DFT results

compound	symmetry	system	method	remark	result
glassy InGaZnO4	-	O atom (bonded to 2 Ga and 1 Zn; 3.50 Å from the defect) at an O vacancy holding one H (charge -1; as H on metal; the missing O was bonded to 1 In and 3 Zn; nearest metals Zn at 1.7 Å, Zn at 1.9 Å, Zn at 2.6 Å, In at 3.1 Å and Ga at 3.3 Å)	LAK on r2SCAN geometries	such values missed their lab check; a learned potential made the glass; metals trap two of the electrons, and in HSE06 such forms are almost never as stable as charge +1	quadrupole coupling C_Q of ¹⁷O 4.96 MHz
monoclinic HfO2	P2_1/c	N-Ti pair (NO–TiHf), charge +3, at a 3-fold site of O, C1 symmetry, atom: the defect's N, with 2 O, 1 Ti and 2 Hf as neighbours	DFT-r2SCAN	the structure may be metastable in r2SCAN	on-site force constant (stiffest axis, with all other atoms held) 29.3 eV/Å²; on-site force constant (middle axis, with all other atoms held) 23.7 eV/Å²; on-site force constant (softest axis, with all other atoms held) 15.5 eV/Å²
methyl-terminated amorphous SiO2 with residual OH (2.8 Si-CH3 and 1.4 OH per nm²), a model of SiOCH	-	reaction Mo(CO)6 → Mo(CO)5* + CO, 1.45 nm² cell	rev-vdW-DF2//r2SCAN+rVV10	not checked against measurements; one patch of a glass that a learned potential made; the slab may have a lower form	reaction energy (from the separated reactants to the adsorbed products) 0.61 eV; reaction energy (from the separated reactants to the separated products) 0.73 eV; desorption energy of the gaseous product 0.12 eV
bare Ru(0001)	-	reaction [C5H6O2]H* + RuCpEt(CO)2 → [C5H6O2]Ru(C5H5)(CO)2* + C2H6 (RuCpEt(CO)2 = dicarbonyl(cyclopentadienyl)(ethyl)ruthenium) at a full inhibitor layer of acetylacetone (enol) (bound by Hacac → C5H7O2* + ½ H2; 2.5 per nm²), 1.57 nm² cell, gas at 10 Pa	transition-state theory on optB88-vdW//r2SCAN+rVV10	not checked against measurements; an upper limit; assumes that the by-product leaves freely; the final products' energy is unknown; with estimated vibrations	log10 of the net rate per site in s⁻¹, ignoring competing reactions (150 °C) -16.3; log10 of the net rate per site in s⁻¹, ignoring competing reactions (250 °C) -13.8; log10 of the net rate per site in s⁻¹, ignoring competing reactions (350 °C) -12.0